Simulation summary

* ordered ScHf$_{2.5}$Zr$_{2.5}$ in C2/m: r2SCAN width of the energy range where the principal components of Re ε differ in sign 0.00 eV, mean interband ε″ (800–2500 nm) 39
* Ca$_2$ScPd$_3$ in P4/mmm: r2SCAN width of the energy range where the principal components of Re ε differ in sign 0.00 eV, mean interband ε″ (800–2500 nm) 35
* ordered Hf$_{0.5}$Zr$_{0.5}$Au$_3$ in C2/m: r2SCAN width of the energy range where the principal components of Re ε differ in sign 0.00 eV, mean interband ε″ (800–2500 nm) 33
* LaYPtZn in Amm2: r2SCAN width of the energy range where the principal components of Re ε differ in sign 0.00 eV, mean interband ε″ (800–2500 nm) 42